When CH₃CO(ads) on IrSi(011) (b < a < c setting) with outermost Si layer is calculated with rev-vdW-DF2 (remark: this method missed its lab check), the formation energy relative to CH₄(g), H₂O(g) and H₂(g) is 1.14 eV. We ran HSE06 on the Pt(Si) defect in β-silicon nitride in P6₃/m, hexagonal (charge -1, spin 1/2, about C1 symmetry, nucleus: N with 2 Si at 1.66 to 1.67 Å and 1 Pt at 1.97 Å, 1.97 Å from the atom with the most spin) and found that its nitrogen-14 hyperfine interaction tensor eigenvalue closest to zero is 0.87 MHz, its ¹⁴N A-tensor eigenvalue of intermediate magnitude is 1.15 MHz, its ¹⁴N hyperfine A-tensor eigenvalue with the largest absolute value is 9.97 MHz and its core polarisation term of the ¹⁴N isotropic HFCC is -2.44 MHz. We ran B2GP-PLYP-D3(BJ)//ωB97X-D3(BJ) on the gas-phase dissociative electron attachment e⁻ + RhI3 → RhI2⁻ + I (remark: not checked against measurements; includes a large, rough spin-orbit shift; a ground state's spin is unsure) and found that its thermodynamic energy threshold E_thr at 0 K is -1.42 eV. When a free-standing 1.16 nm thick (110) film of Ag in Fm-3m (8 atomic layers) is calculated with RPBE on rescaled r²SCAN geometries (remark: this method missed its lab check on elements' work functions), the work function is 4.01 eV. We ran PBE0-D3(BJ) on r²SCAN+rVV10 geometries on one Ar atom in H₁₂Si₁₀₈ model of a-Si:H with 10% H (one cell's permeation bottleneck, inside a ring of 11 Si, center 0.77 Å from the nearest original glass atom position, tightest contact 2.27 Å from Ar to H) (remark: not checked against measurements; a learned potential made the glass) and found that its bottleneck energy of the easiest permeation path through the glass, relative to the permeant in vacuum is 2.80 eV and its energy barrier for diffusion along the easiest path through the glass (highest point minus lowest-energy site) is 2.32 eV. We ran harmonic transition-state theory on rev-vdW-DF2 on the dissociation of adsorbed CH₂OH into adsorbed CHOH and H on the Al/Co-terminated CoAl(110) surface (remark: this method missed its lab check on barriers) and found that its log10 of the forward rate coefficient in s⁻¹ at 200 °C is 12.2, its log10 of the forward rate coefficient in s⁻¹ at 300 °C is 12.4, its log10 of the forward rate coefficient in s⁻¹ at 400 °C is 12.6 and its 300 °C reverse rate constant per site at unit coverages, log10(k/s⁻¹) is 8.3. When a Ga atom (bonded to 4 O at 1.80 to 1.87 Å) in amorphous In-Ga-Zn oxide (In:Ga:Zn = 1:1:2) (defect-free, quenched sample 2) is calculated with HSE06 on r²SCAN geometries (remark: such values missed their lab check; a learned potential made the glass; the sign means little, as η is near 1), the ⁷¹Ga C_Q is 13.3 MHz. We ran a collision-limit estimate on PBE0-D3(BJ) on the gas-phase reaction [GaCl2(OiPr)]2 → 2 GaCl2(OiPr) (remark: not checked against measurements) and found that its upper-bound log10 k(p→∞) at 200 °C, with k in s⁻¹ is -4.3, its upper-bound log10 k(p→∞) at 300 °C, with k in s⁻¹ is 0.2 and its upper-bound log10 k(p→∞) at 400 °C, with k in s⁻¹ is 3.3. When the etch step *AlBr + *Br → AlBr2(g) (the Al is an adatom, and takes Br from the terrace) on NiAl(110) at a terrace Br density of 1.1 per nm² (0.92 nm² supercell) is calculated with r²SCAN+rVV10 (remark: not checked against measurements; a higher saddle may lie on the way; the open-shell product is less sure), the highest overall barrier between any state and a later state, with the desorption step counted is 3.22 eV. When the reaction CCCC* → CCC* + C* on Si-terminated NiSi2(111) is calculated with harmonic transition-state theory on rev-vdW-DF2 (remark: this method missed its lab check on barriers; the surface itself rearranges; a much lower path may exist), the log10 of the forward rate coefficient in s⁻¹ at 200 °C is -10.2, the log10 of the forward rate coefficient in s⁻¹ at 300 °C is -6.0 and the log10 of the forward rate coefficient in s⁻¹ at 400 °C is -3.1. We ran LDA on polar orthorhombic (Pca21) HfO2 with Zr on 75% of the cation sites, with the dopants filling adjacent cation planes in turn, normal to the polar phase's a axis (stress-free, Zr24Hf8O64 cell, single domain, axis 1 the long one and 3 along the polarization as counted from fluorite) (remark: not checked against measurements) and found that its 33 component of the piezoelectric stress tensor e is -1.70 C/m2, its 31 component of the piezoelectric stress tensor e is -1.23 C/m2, its 32 component of the piezoelectric stress tensor e is -1.63 C/m2, its 15 component of the piezoelectric stress tensor e is -0.18 C/m2 and its 24 component of the piezoelectric stress tensor e is 0.75 C/m2. We ran r2SCAN on an In atom (bonded to 6 O; 3.89 Å from the defect) at interstitial H (charge -1; as a hydroxyl; nearest metals Zn at 2.5 Å, Ga at 2.6 Å, Zn at 2.6 Å, Zn at 2.6 Å and In at 2.7 Å) in amorphous oxide with a metal composition of In:Ga:Zn = 3:1:2 (remark: not checked against measurements; a learned potential made the glass; it may ionize in a larger cell; metals trap two of the electrons, and in HSE06 such forms are almost never as stable as charge +1; includes a lasting rearrangement of the glass; without the cell's charged background, about 0.2 eV higher per unit of positive charge; with the core hole its sign may differ) and found that its initial-state In 1s core-level shift (CLS) from the mean In binding energy in the defect-free film is 0.36 eV and its initial-state In 1s core-level binding energy shift relative to the same atom in the defect-free structure is -0.03 eV.